Calculated properties

At the rSCAN level, MnTe (space group P6₃/mmc) (under +0.75% shear between [0001] and [11̄00]) shows a net moment of 0.00 μB per atom.
According to PBEsol, SnInHgAu₂ (space group P6̄m2) has a density of 12.05 g/cm³, a mean distance to the nearest neighbour of 2.797 Å, a lattice constant a of 4.390 Å, a lattice constant c of 13.68 Å and a mean distance from the Hg site to its 7 nearest neighbours of 2.930 Å.
According to r2SCAN, AlIn₃P₄ (space group Cm) (-2.4% [001] uniaxial strain, lateral dimensions fixed) has an energy relative to the unstrained cell of 5.946 meV/atom and a uniaxial stress, positive in tension of -3.280 GPa.
At the RPBE level, Mn₅S₈ (space group C2/m) shows a density of states within about 0.4 eV of the Fermi level of 0.605 states/eV per atom, a spin polarisation near the Fermi level of 2.84 % and a largest spin moment on one atom of 2.333 μB.
According to PBE, CrMoCN (space group R3m) has a lattice constant a of 3.033 Å, a lattice constant c of 14.57 Å, a density of 7.465 g/cm³ and a mean distance to the nearest neighbour of 2.048 Å.
At the LAK level, CuAl (space group R3̄m) (keeping the PtCu lattice) shows a density of states within about 0.2 eV of the Fermi level of 0.303 states/eV per atom and a mean Fermi velocity of 8.761 10⁵ m/s.
According to LDA, Na3Sb (space group Pmm2) (remark: doubtful) has a density of states within about 0.2 eV of the Fermi level of 0.218 states/eV per atom and a mean Fermi velocity of 6.901 10⁵ m/s.
At the r2SCAN level, Ag₂CO₃ (space group P2₁/m) shows a lowest optical phonon at the zone centre (negative if imaginary) of 16.62 cm⁻¹.
At the PBEsol level, NiTiSi₂ (space group P4/mmm) (-1.5% equibiaxial strain in (110)) shows a strain normal to the (110) plane of 1.220 %.
At the PET-OMat-S (machine-learned potential) level, PbFe₂BaO₆ (space group P4/mmm) shows a shear modulus (Hill average) of 69.16 GPa, a Young's modulus (Hill average) of 174.7 GPa, an elastic constant C11 of 184.6 GPa, an elastic constant C12 of 92.44 GPa, an elastic constant C13 of 88.83 GPa and an elastic constant C33 of 194.4 GPa.
According to r2SCAN, CsCl-type HgMn (space group Pm-3m) (+1% uniaxial strain along [001]) has a density of states within about 0.4 eV of the Fermi level of 0.440 states/eV per atom and a largest spin moment on one atom of 4.051 μB. Experiment gives unstrained HgMn (Pm-3m) an ordered moment of 3.7 μB (powder, for Mn, neutron diffraction).
At the PBEsol level, cubic TaKO₃ (-1.2% equibiaxial strain in (001)) shows a mean electron mass of 0.38 electron masses. In the lab, unstrained TaKO3 (perovskite, Pm-3m) shows an electron mass of 0.8 m_e (density-of-states, Seebeck coefficient).
According to PBEsol, MgZnO2 (space group Pmc21) (-0.8% uniaxial strain along [100]) has a longest distance from O to its first shell of neighbours of 1.986 Å and a mean transverse strain of 0.294 %.
According to PBEsol, Co₃MgO₄ (space group Pmm2) (10 GPa) has a net moment of 0.65 μB per atom.
At the GFN1-xTB (tight binding) level, Pt₃ZrSe₈ (space group P2/m) (6 GPa) shows a volume of 18.6 Å³ per atom.
According to vdW-DF-cx, Al₂YLaS₆ (space group R32) has a computed smallest direct gap of 1.304 eV.
According to PBEsol, HfGeSi2O8 (space group C2) has a mean electron mass of 0.62 electron masses.
According to PBE, VWS3Te (space group P3m1) has a net moment of 0.12 μB per atom.
According to HSE06, Co₄CdCaO₈ (space group F4̄3m) (5 GPa) has a computed smallest direct gap of 3.746 eV.
According to HSE03, GeBi₃SbS₇ (space group P3m1) has a computed smallest direct gap of 0.909 eV.
At the MACE-MPA-0 (machine-learned potential) level, Ba₆GeN₂Te (space group P6̄m2) shows a volume of 33.0 Å³ per atom.
At the PET-OMat-S+D3(BJ) (machine-learned potential) level, AlScO₃ (space group Cm) (+0.75% equibiaxial strain in (100)) shows an energy relative to the unstrained cell of 0.799 meV/atom and a mean in-plane stress, positive in tension of 1.537 GPa.
According to PBEsol, Li2TaNbO6 (space group R-3) (remark: without LO-TO splitting) has a top optical phonon of 890 cm⁻¹.
At the MS2 level, NiCoRuSi₆ (space group Imm2) (remark: doubtful: it includes the strain energy of another functional's geometry) shows an energy of formation of -0.22 eV per atom.